{"formula": "one Mo atom replacing one Al atom 2.3 Å under the Al-terminated (001) face of theta-phase CuAl₂", "xc": "rev-vdW-DF2", "remark": "this method missed its lab check on pure metals", "substitution energy (Mo taken from solid Mo, Al returned to solid Al) [eV]": 0.95, "segregation energy (from the like site 4.7 Å deep, negative if this site is favored) [eV]": 0.23}
{"formula": "Mg in place of one Si atom 3.0 Å below the Co/Si-terminated CoSi(100) surface", "xc": "rev-vdW-DF2", "remark": "this method missed its lab check on pure metals; the clean slab may be magnetic", "substitution energy (Mg taken from solid Mg, Si returned to solid Si) [eV]": 1.34}
{"formula": "P in place of one Si atom 3.2 Å below the Si-terminated Mo3Si(110) surface", "xc": "rev-vdW-DF2", "remark": "this method missed its lab check on pure metals", "substitution energy (P taken from gaseous PH3 minus 3/2 H2, Si returned to solid Si) [eV]": 0.19}
{"formula": "Mo in place of one Co atom in the top plane of the ferromagnetic Co(0001) surface", "xc": "BEEF-vdW on rescaled rev-vdW-DF2 geometries", "remark": "the same calculation in rev-vdW-DF2 missed its lab check on pure metals", "substitution energy (Mo taken from solid Mo, Co returned to ferromagnetic solid Co) [eV]": 0.97, "segregation energy (from the like site 4.0 Å deep, negative if this site is favored) [eV]": 0.18}
{"formula": "hafnium substituting for a single nickel atom 3.8 Å beneath the nickel-terminated (100) surface of delta-Ni₂Si", "case": "axes chosen so that b < a < c", "xc": "BEEF-vdW on rescaled rev-vdW-DF2 geometries", "remark": "the same calculation in rev-vdW-DF2 missed its lab check on pure metals; the clean slab may be magnetic; a whole plane shifted sideways, so it may depend on the slab's size", "substitution energy (Hf taken from solid Hf, Ni returned to ferromagnetic solid Ni) [eV]": 0.98}
{"formula": "Ti in place of one Ni atom 4.2 Å below the Al/Ni-terminated NiAl(110) surface", "xc": "RPBE on rescaled rev-vdW-DF2 geometries", "remark": "the same calculation in rev-vdW-DF2 missed its lab check on pure metals", "substitution energy (Ti taken from solid Ti, Ni returned to ferromagnetic solid Ni) [eV]": 1.55}
{"formula": "single Al impurity on a lattice site in the uppermost plane of the stepped (321) surface of Mo", "xc": "BEEF-vdW on rescaled rev-vdW-DF2 geometries", "remark": "the same calculation in rev-vdW-DF2 missed its lab check on pure metals", "substitution energy (Al taken from solid Al, Mo returned to solid Mo) [eV]": -1.41, "segregation energy (from the like site 4.0 Å deep, negative if this site is favored) [eV]": -0.88}
{"formula": "Si-terminated NiSi₂(111) surface with one Si atom at 1.4 Å depth replaced by Cu", "xc": "rev-vdW-DF2", "remark": "this method missed its lab check on pure metals", "substitution energy (Cu taken from solid Cu, Si returned to solid Si) [eV]": 0.20, "segregation energy (from the like site 4.6 Å deep, negative if this site is favored) [eV]": 0.45}
{"formula": "Al in place of one Si atom in the top plane of the Mo/Si-terminated tetragonal MoSi2(110) surface", "xc": "rev-vdW-DF2", "remark": "this method missed its lab check on pure metals", "substitution energy (Al taken from solid Al, Si returned to solid Si) [eV]": -0.25, "segregation energy (from the like site 4.5 Å deep, negative if this site is favored) [eV]": -0.43}
{"formula": "O_Al defect 2.4 Å below the Al(111) surface", "case": "O moves off-site on relaxation", "xc": "RPBE on rescaled rev-vdW-DF2 geometries", "remark": "the same calculation in rev-vdW-DF2 missed its lab check on pure metals; metastable, as the impurity lies lower away from the site", "substitution energy (O taken from gaseous H2O minus H2, Al returned to solid Al) [eV]": -0.28, "segregation energy (from the like site 4.7 Å deep, negative if this site is favored) [eV]": -0.14}
{"formula": "Pt in place of one Si atom 4.2 Å below the Si-terminated TaSi2(10-12) surface", "xc": "r2SCAN+rVV10 on rescaled rev-vdW-DF2 geometries", "remark": "the same calculation in rev-vdW-DF2 missed its lab check on pure metals", "substitution energy (Pt taken from solid Pt, Si returned to solid Si) [eV]": 1.03}
{"formula": "As substituting for one Ni atom at a depth of 5.0 Å in Ni/Si-terminated NiSi(010)", "case": "axes chosen so that b < a < c", "xc": "RPBE on rescaled rev-vdW-DF2 geometries", "remark": "the same calculation in rev-vdW-DF2 missed its lab check on pure metals", "substitution energy (As taken from gaseous AsH3 minus 3/2 H2, Ni returned to ferromagnetic solid Ni) [eV]": 3.05}
{"formula": "Si in place of one Rh atom in the top plane of the Rh(111) surface", "xc": "rev-vdW-DF2", "remark": "this method missed its lab check on pure metals", "substitution energy (Si taken from solid Si, Rh returned to solid Rh) [eV]": -1.80, "segregation energy (from the like site 4.3 Å deep, negative if this site is favored) [eV]": -0.67}
{"formula": "Ge_Co in CoAl(110) (Al/Co-terminated, site depth 2.1 Å)", "xc": "BEEF-vdW on rescaled rev-vdW-DF2 geometries", "remark": "the same calculation in rev-vdW-DF2 missed its lab check on pure metals; metastable, as a structure with a displaced host atom lies over 1 eV lower", "substitution energy (Ge taken from solid Ge, Co returned to ferromagnetic solid Co) [eV]": 1.80, "segregation energy (from the like site 4.1 Å deep, negative if this site is favored) [eV]": -0.94}
{"formula": "F_Pd defect 2.3 Å below the Pd(111) surface", "xc": "r2SCAN+rVV10 on rescaled rev-vdW-DF2 geometries", "remark": "the same calculation in rev-vdW-DF2 missed its lab check on pure metals", "substitution energy (F taken from gaseous HF minus ½ H2, Pd returned to solid Pd) [eV]": 2.59, "segregation energy (from the like site 4.5 Å deep, negative if this site is favored) [eV]": 0.02}
{"formula": "N in place of one Ti atom in the top plane of the Si/Ti-terminated C54-TiSi2(131) surface", "case": "indexed with a < b < c, N off-site after relaxation", "xc": "BEEF-vdW on rescaled rev-vdW-DF2 geometries", "remark": "the same calculation in rev-vdW-DF2 missed its lab check on pure metals; metastable, as the impurity lies lower away from the site", "substitution energy (N taken from gaseous NH3 minus 3/2 H2, Ti returned to solid Ti) [eV]": 1.87, "segregation energy (from the like site 4.6 Å deep, negative if this site is favored) [eV]": -2.59}
{"formula": "Ga_Ru defect 4.2 Å below the Ru(0001) surface", "xc": "r2SCAN+rVV10 on rescaled rev-vdW-DF2 geometries", "remark": "the same calculation in rev-vdW-DF2 missed its lab check on pure metals", "substitution energy (Ga taken from gaseous GaH3 minus 3/2 H2, Ru returned to solid Ru) [eV]": -1.66}
{"formula": "Ti_Ta in a-Ta₄N₅", "case": "mean of the per-site values", "xc": "RPBE on r2SCAN geometries", "remark": "not checked against measurements; a learned potential made the glass", "substitution energy (against bulk Ti and bulk Ta) [eV]": -1.08}
{"formula": "one Br dopant at a first-layer Ta lattice site of the Ta(110) slab", "case": "Br moves off-site on relaxation", "xc": "rev-vdW-DF2", "remark": "this method missed its lab check on pure metals", "substitution energy (Br taken from gaseous HBr minus ½ H2, Ta returned to solid Ta) [eV]": -1.45, "segregation energy (from the like site 4.6 Å deep, negative if this site is favored) [eV]": -3.57}
{"formula": "Al substituting for one Ir atom at a depth of 3.5 Å in Si-terminated IrSi(011)", "case": "axes chosen so that b < a < c", "xc": "RPBE on rescaled rev-vdW-DF2 geometries", "remark": "the same calculation in rev-vdW-DF2 missed its lab check on pure metals; a whole plane shifted sideways, so it may depend on the slab's size", "substitution energy (Al taken from solid Al, Ir returned to solid Ir) [eV]": 0.33}
{"formula": "W in place of one Ti atom in the top plane of the Ti(0001) surface", "xc": "BEEF-vdW on rescaled rev-vdW-DF2 geometries", "remark": "the same calculation in rev-vdW-DF2 missed its lab check on pure metals; magnetic, but relaxed without spin", "substitution energy (W taken from solid W, Ti returned to solid Ti) [eV]": 0.65}
{"formula": "Al_Ti in Ti₅Si₃(0001) (Si/Ti-terminated, site depth 3.8 Å)", "xc": "RPBE on rescaled rev-vdW-DF2 geometries", "remark": "the same calculation in rev-vdW-DF2 missed its lab check on pure metals; not fully relaxed", "substitution energy (Al taken from solid Al, Ti returned to solid Ti) [eV]": 1.04}
{"formula": "substitutional Ga on one Si site 2.5 Å below the Si-terminated (112) surface of tetragonal WSi₂", "xc": "RPBE on rescaled rev-vdW-DF2 geometries", "remark": "the same calculation in rev-vdW-DF2 missed its lab check on pure metals", "substitution energy (Ga taken from gaseous GaH3 minus 3/2 H2, Si returned to solid Si) [eV]": -0.36, "segregation energy (from the like site 4.4 Å deep, negative if this site is favored) [eV]": 0.08}
{"formula": "substitutional Sn at a top-layer Al site of the Al-terminated γ-TiAl(110) surface", "case": "4-atom cell indexing", "xc": "r2SCAN+rVV10 on rescaled rev-vdW-DF2 geometries", "remark": "the same calculation in rev-vdW-DF2 missed its lab check on pure metals; the slab may have a lower magnetic state", "substitution energy (Sn taken from solid α-Sn, Al returned to solid Al) [eV]": -0.53, "segregation energy (from the like site 5.5 Å deep, negative if this site is favored) [eV]": -0.75}
{"formula": "RuSi(110) (CsCl prototype, Ru/Si termination) with Ga on one Si site 4.2 Å deep", "xc": "RPBE on rescaled rev-vdW-DF2 geometries", "remark": "the same calculation in rev-vdW-DF2 missed its lab check on pure metals", "substitution energy (Ga taken from gaseous GaH3 minus 3/2 H2, Si returned to solid Si) [eV]": -0.61}
{"formula": "Si-terminated NbSi₂(101̄2) surface with one Si atom at 4.1 Å depth replaced by B", "xc": "RPBE on rescaled rev-vdW-DF2 geometries", "remark": "the same calculation in rev-vdW-DF2 missed its lab check on pure metals", "substitution energy (B taken from gaseous BH3 minus 3/2 H2, Si returned to solid Si) [eV]": 0.85}
{"formula": "W_Ta in a-TaN", "case": "mean of the per-site values", "xc": "r2SCAN", "remark": "not checked against measurements; a learned potential made the glass", "substitution energy (against bulk W and bulk Ta) [eV]": 1.65}
{"formula": "B_Ta in a-Ru₅₀Ta₅₀", "case": "mean of the per-site values", "xc": "RPBE on r2SCAN geometries", "remark": "not checked against measurements; a learned potential made the glass; only 2 sites gave a value", "substitution energy (against bulk B and bulk Ta) [eV]": 1.09}
{"formula": "F in place of one Rh atom 4.3 Å below the Al/Rh-terminated RhAl(110) surface", "xc": "r2SCAN+rVV10 on rescaled rev-vdW-DF2 geometries", "remark": "the same calculation in rev-vdW-DF2 missed its lab check on pure metals", "substitution energy (F taken from gaseous HF minus ½ H2, Rh returned to solid Rh) [eV]": 3.36}
{"formula": "P in place of one Rh atom 0.5 Å below the Si-terminated MnP-type RhSi(011) surface", "case": "axes b < a < c, P relaxes off the site", "xc": "RPBE on rescaled rev-vdW-DF2 geometries", "remark": "the same calculation in rev-vdW-DF2 missed its lab check on pure metals", "substitution energy (P taken from gaseous PH3 minus 3/2 H2, Rh returned to solid Rh) [eV]": 1.73}
{"formula": "one In dopant at a first-layer Cu lattice site of the Cu(100) slab", "xc": "rev-vdW-DF2", "remark": "this method missed its lab check on pure metals", "substitution energy (In taken from gaseous InH3 minus 3/2 H2, Cu returned to solid Cu) [eV]": -2.84, "segregation energy (from the like site 5.4 Å deep, negative if this site is favored) [eV]": -1.09}
{"formula": "Mo_Ru in a-Ru₈₀P₂₀", "case": "mean of the per-site values", "xc": "PBEsol on r2SCAN geometries", "remark": "not checked against measurements; a learned potential made the glass", "substitution energy (against bulk Mo and bulk Ru) [eV]": -0.48}